DFT results

| Formula | Space group | Theory | Remark | ΔE$_{mix}$ vs. Immm Sc$_{2}$Pd$_{2}$Zn and Immm Sc$_{2}$Pt$_{2}$Zn [meV per atom] |
|---|---|---|---|---|
| ZnPtPdSc$_{2}$ | Cm, No. 8 | AM05 | doubtful: it includes the strain energy of another functional's geometry | -6.67 |